Within r2SCAN + T-matrix and Boltzmann transport, the H interstitial (H_i) in monoclinic HfO2 (defect charge -1, conc. 1E20 cm-3, w/o free-carrier scattering, directional avg.) (remark: this method missed its lab check on dopants that give free carriers; the defect's scattering is probably a little low; the host's anharmonic force constants fit less well than usual) is found to have a decrease in the lattice contribution to the thermal conductivity at 300 K of 12 % and a thermal resistivity increment ΔW (300 K) of 10 m K/kW.

Within transition-state theory on r2SCAN+rVV10, the reaction N-H* + HfCpCl3 → N-Hf(C5H5)Cl2* + HCl (HfCpCl3 = trichloro(cyclopentadienyl)hafnium) at a full inhibitor layer of acetic acid (bound by AcOH + NH2* → C2H3O2* + NH3; 4.3 per nm²), less one molecule per cell, on amorphous Si3N4 surface with 4.3 NH2 nm⁻² and 4.3 NH nm⁻² (1.16 nm² slab cell, gas phase at 10 Pa) (remark: not checked against measurements; its edge-sharing tetrahedra may be unusually reactive; one patch of a glass that a learned potential made; the slab has a lower form; with estimated vibrations) is found to have a kB T² d ln k/dT for the reaction from the adsorbed state at 250 °C of 1.63 eV, a log10 A (s⁻¹), reaction from the adsorbed state, 250 °C of 13.1, a lg(k/s⁻¹) for the reaction starting from the adsorbed state, 250 °C of -2.6 and a base-10 logarithm of the reactive sticking coefficient, 250 °C of -10.0.

Within rev-vdW-DF2 on r2SCAN+rVV10 geometries, one triplet O2 molecule in densified amorphous SiO2 (at one cell's lowest site, centred 2.79 Å from the nearest atom of the undisturbed glass, closest contact O to O 2.75 Å) (remark: not checked against measurements; the glass is a bond-switching model; the search can miss sites where the gas takes an electron or reacts) is found to have a dissolution energy (referenced to the free gas, negative if favorable) of -0.13 eV.

Within B3LYP-D4/C-PCM, the first transition state in the aqueous cleavage of the Si-Si bond of Si(SiH3)F2-SiH3 (a cluster model of silicon) by HF with HCl (3 further explicit waters, etchant at 1 mol/L, its parts already together, associative path; at this point: Si-F forms and H transfer) is found to have a length of the Si–Si bond to the leaving group of 2.343 angstrom, an imaginary-mode frequency νi (magnitude) of 156 cm⁻¹, a length of the forming Si–F bond of 2.323 angstrom and a bond angle between the attacking and departing groups of 77 °.

H2(ads) → 2 H(ads) on mixed-terminated (Ni/Si) NiSi(111) was studied in rev-vdW-DF2 (remark: this method missed its lab check), where its activation energy from the adsorbed reactant equals 0.18 eV and its ETS relative to the gas-phase reactant equals 0.12 eV.

Within HISS, one F atom replacing one O atom in amorphous In-Ga-Zn oxide (In:Ga:Zn atomic ratio 3:2:1) (nearest neighbors of the original O atom: Ga (1.88 Å), Zn (1.98 Å), In (2.36 Å), In (2.58 Å)) (remark: a learned potential made the glass; not checked against measurements; one site in one model; includes a lasting rearrangement of the glass) is found to have an Ec − ε(−1/+1) of -0.33 eV.

Within rev-vdW-DF2, the bond scission of adsorbed CH3 that gives CH2* and H* on molybdenum (321) is found to have a TS C···H distance (bond cleavage) of 1.53 angstrom, a ν_imag of the transition state (magnitude, slab frozen) of 971 cm⁻¹, a net Bader charge of the adsorbate at the transition state of -0.81 e and a ZPVE correction to the forward barrier height of -0.15 eV.

Within optB88-vdW//rev-vdW-DF2, the reaction cymene* + O* → cyclo[C(CH(CH3)2)CHCHC(CH2)CHCH]* + OH* on Ru(0001) (cymene: p-cymene) (remark: the same calculation in rev-vdW-DF2 missed its lab check) is found to have an activation energy relative to the separately adsorbed reactants of 1.34 eV.

Mo(CO)6 adsorbed on a full inhibitor layer of acetylacetone (enol) (bound by Hacac + OH* → C5H7O2* + H2O; 3.6 per nm²) on a-Al2O3 with a surface OH coverage of 7.2 per nm² (1.11 nm² supercell) was studied in transition-state theory on optB88-vdW//r2SCAN+rVV10 (remark: not checked against measurements; one patch of a glass that a learned potential made; the slab has a lower form; with estimated vibrations), where its Arrhenius activation energy of molecular desorption at 250 °C equals 0.55 eV, its base-10 logarithm of the rate constant for desorption of the intact molecule in s⁻¹ at 150 °C equals 9.8, its base-10 logarithm of the rate constant for desorption of the intact molecule in s⁻¹ at 250 °C equals 11.1 and its base-10 logarithm of the rate constant for desorption of the intact molecule in s⁻¹ at 350 °C equals 11.9.

Within optB88-vdW//rev-vdW-DF2, Al(CH3CH(CH2)CH3)3 adsorbed on Al/Ni-terminated NiAl(110) precovered with 3.0 (Cp) per nm² (1.64 nm² cell) (remark: the same calculation in rev-vdW-DF2 missed its lab check on clean surfaces; it may split as it lands) is found to have an adsorption energy (negative values indicate binding) of -1.40 eV.

the fluorine-on-oxygen substitutional defect in InGaZnO4 (amorphous, low density, 4.75 g/cm³) was studied in DFT-HSE06 (remark: a learned potential made the glass; not checked against measurements; the sites that gave a value needn't be typical), where its standard deviation over sites of the reaction energy for filling the O vacancy from ½F2 (charge +2 when empty, +1 when filled, Fermi level at the CBM) equals 0.47 eV.

a (110)-oriented TiO2/GeO2 superlattice in the rutile structure (1 and 1 cation planes in turn, stress-free, space group Pmmm, the ideal rutile cell's axes a ≤ b, single domain at 0 K and fixed strain) was studied in r2SCAN+rVV10 with PBEsol's Born charges and ε∞ (remark: this method missed its lab check; functionals disagree on whether it's polar; undoped rutile TiO2 comes out much too soft), where its lowest eigenvalue of ε(0) equals 27.4, its intermediate principal value of the static permittivity tensor equals 50.1 and its maximum principal static relative permittivity equals 304.

Within r2SCAN-D4//ωB97X-D3(BJ), the gas-phase dissociative ionization e⁻ + SnF(NH2)3 → SnF(NH2)2⁺ + NH2 + 2 e⁻ (remark: not checked against measurements) is found to have a thermochemical threshold at 0 K of 10.51 eV.

the gas-phase electron-impact dissociative ionization e + GeF3(OH) → GeF3⁺ + OH + 2e was studied in ωB97M-V//ωB97X-D3(BJ) (remark: not checked against measurements), where its thermochemical threshold at 0 K equals 14.46 eV.

decomposition of adsorbed CCHCHCCCHC to adsorbed CHCHCCCHC and adsorbed atomic carbon on the Ir(211) surface was studied in r2SCAN+rVV10//rev-vdW-DF2 (remark: the same calculation in rev-vdW-DF2 missed its lab check), where its activation energy from the adsorbed reactant equals 1.14 eV.

The reaction Ru(tmm)(CO)3 → Ru(tmm)(CO)2* + CO (Ru(tmm)(CO)3 = tricarbonyl(trimethylenemethane)ruthenium) at a full inhibitor layer of pyridine (bound by pyridine + H* → C5H6N*; 1.4 per nm²) on a-TiO2 with a surface OH coverage of 4.1 per nm² (1.46 nm² supercell) was studied in optB88-vdW//r2SCAN+rVV10 (remark: not checked against measurements; an unconfirmed saddle; one patch of a glass that a learned potential made; the reference layer relaxed to a lower form), where its TS energy relative to separated reactants equals 0.81 eV, its Ea from the adsorbed state equals 1.67 eV and its change in transition-state energy on inhibition, inhibited minus uninhibited, most favourable site on each surface equals 0.08 eV.